Calculated properties

ScFeCr2O6 (R3) by DFT (PBEsol) (remark: not the ground state) → reflectance at 589 nm 24.25 %, refractive index at 589 nm 2.740, extinction coefficient at 589 nm 0.694, refractive index at 193 nm 1.877, extinction coefficient at 193 nm 1.393
Sr2HfNbSe6 (P4/mmm) by DFT (PBEsol) → reflectance at 589 nm 37.99 %, refractive index at 589 nm 2.216, extinction coefficient at 589 nm 1.988, refractive index at 193 nm 1.811, extinction coefficient at 193 nm 1.473